First-principles data

compound  case  functional  remark  energy relative to 0.25 perovskite BaTiO3 + 0.75 perovskite BaSnO3 [meV per formula unit]
perovskite BaTiO3:Sn (6 Sn_Ti per 8 f.u.)  1 SQS cell, stress = 0  HSE06 on r2SCAN+rVV10 geometries  not checked against measurements  -0.5